Simulation summary

[LDA] Si3GeC4 in P-43m: calculated bandgap energy = 1.57 eV
[TM] La6Pb3O2 in I4/mmm: calculated bandgap energy = 0.00 eV